Simulation summary

Calculations on the reaction O-H* + Ru(tmm)(CO)3 → O-Ru(CO)3(tmm·H)* (Ru(tmm)(CO)3 = tricarbonyl(trimethylenemethane)ruthenium) on SiOCH, modeled as methylated amorphous SiO$_{2}$ with 2.8 Si-CH$_{3}$ and 1.4 OH per nm² (10 Pa gas pressure, 1.45 nm² cell) with transition-state theory on rev-vdW-DF2//r2SCAN+rVV10 (remark: this method missed its lab check on sticking probabilities; one patch of a glass that a learned potential made; the product can fall back, so it assumes a further step that takes 1 s; the saddle may be that of another motion; the slab may have a lower form) yield a log10(net TOF / s⁻¹) at 150 °C, without competing reactions of -7.1, a log10(net TOF / s⁻¹) at 250 °C, without competing reactions of -8.1, a log10(net TOF / s⁻¹) at 350 °C, without competing reactions of -9.0 and a log10(net TOF / s⁻¹) at 450 °C, without competing reactions of -9.7.

With transition-state theory on rev-vdW-DF2//r2SCAN+rVV10, we obtain for the reaction [C4H9O3P]H* + Ru(EtCp)2 → [C4H9O3P]Ru(EtCp)* + EtCpH (Ru(EtCp)2 = bis(ethylcyclopentadienyl)ruthenium) at a full inhibitor layer of butylphosphonic acid (bound by BuPO3H2 + OH* → PC4H10O3* + H2O; 5.4 per nm²), less one molecule per cell, on amorphous Al2O3 with 7.2 OH per nm² (1.11 nm² cell, gas at 10 Pa) (remark: not checked against measurements; one patch of a glass that a learned potential made; the reference layer relaxed to a lower form; the slab has a lower form; with estimated vibrations) a log10(net TOF / s⁻¹) at 150 °C, without competing reactions of -21.3, a log10(net TOF / s⁻¹) at 250 °C, without competing reactions of -17.7 and a log10(net TOF / s⁻¹) at 350 °C, without competing reactions of -15.2.

Calculations on the reaction [C4H9S]* + Zr(NMe2)4 → NMe2* + [C4H9S]Zr(NMe2)3 (Zr(NMe2)4 = tetrakis(dimethylamido)zirconium) at a full inhibitor layer of butanethiol (bound by BuSH → C4H9S* + ½ H2; 5.6 per nm²), less one molecule per cell, on TiN (100), bare (10 Pa gas pressure, 1.78 nm² cell) with transition-state theory on optB88-vdW//r2SCAN+rVV10 (remark: not checked against measurements; a higher saddle may lie on the way; from a constrained structure, not a true saddle; its electronic state is in doubt; other bonds change too; the reference layer relaxed to a lower form; with estimated vibrations) yield a log10(net TOF / s⁻¹) at 150 °C, without competing reactions of -37.8, a log10(net TOF / s⁻¹) at 250 °C, without competing reactions of -32.0 and a log10(net TOF / s⁻¹) at 350 °C, without competing reactions of -28.1.

With transition-state theory on r2SCAN+rVV10, we obtain for the reaction N-H* + B2H6 → N-B2H5* + H2 on amorphous Si3N4 with 4.3 NH2 and 4.3 NH per nm² (1.16 nm² cell, gas at 10 Pa) (remark: this method missed its lab check on sticking probabilities; a higher saddle may lie on the way; its edge-sharing tetrahedra may be unusually reactive; one patch of a glass that a learned potential made; other bonds change too; the saddle may be that of another motion; the slab has a lower form; with estimated vibrations) a log10(net TOF / s⁻¹) at 150 °C, without competing reactions of -17.4, a log10(net TOF / s⁻¹) at 250 °C, without competing reactions of -13.8, a log10(net TOF / s⁻¹) at 350 °C, without competing reactions of -11.4 and a log10(net TOF / s⁻¹) at 450 °C, without competing reactions of -9.6.